dissociative electron attachment to gas-phase WCl(NH₂) yielding Cl⁻ and W(NH₂) was studied in CCSD(T)//ωB97X-D3(BJ) (remark: not checked against measurements; a ground state's spin is unsure), where its thermochemical threshold energy at 0 K equals 0.99 eV. dissociative electron attachment to gas-phase SiClBrI₂ yielding Br⁻ and SiClI₂ was studied in ωB97M-V//ωB97X-D3(BJ) (remark: not checked against measurements), where its thermochemical threshold energy at 0 K equals 0.44 eV.